* HI on O-precovered Mo(110) (10.7 O/nm²), cell cross-section 1.12 nm^2: optB88-vdW//rev-vdW-DF2 (remark: the same calculation in rev-vdW-DF2 missed its lab check on clean surfaces; an adsorbed state may be short-lived; the layer has a lower arrangement that the search missed) weakening of adsorption relative to the clean surface (positive if weaker) 0.03 eV
* the reaction Rh(acac)(CO)2* → Rh(CO)2* + acac* on Rh(111) precovered with 23.5 B per nm², 1.57 nm² cell, acac: acetylacetonate: harmonic transition-state theory on RPBE//rev-vdW-DF2 (remark: the layer has a lower arrangement that the search missed; the saddle has no imaginary mode on a rigid slab; the surface itself rearranges; the search may have missed a lower arrangement of the layer; may be too fast, as any rise to the separated fragments isn't counted) base-10 logarithm of the reactive sticking coefficient at 300 °C -13.5
* bare Ir(111) surface, reaction C5H5* → C5H4* + H* (ligand's decomposition on a metal; following CpH → C5H5* + H), periodic surface cell, 1.02 nm²: r2SCAN+rVV10 (remark: not checked against measurements) reaction energy ΔE 0.81 eV, ΔE_r to the product at the lowest-energy site found 0.77 eV
* bare NiAl(110), Cl atom (bonded to Ti, and to Al of the surface; one of 4 alike) of intact adsorbed TiCl4, coverage 1.08 per nm²: PBEsol ΔSCF on r2SCAN+rVV10 geometries (remark: its lab check passed, but had no case like this) binding energy E_b of the chlorine 2p3/2 level with respect to the Fermi energy after calibration to one experimental line 198.79 eV